DFT results

r²SCAN gives Mo3Si4 in I4/mmm a heat of formation of -0.41 eV per atom.
r2SCAN+rVV10 gives LaGaSn in Cmcm a heat of formation of -0.55 eV per atom.